Calculated properties

formula & symmetry & system & functional & computed bandgap energy [eV] \\
\hline
CsRbBr$_{2}$ & P$\bar{6}$m2 & m/n superlattice, m = 3, n = 3 & HSE06 & 5.1 \\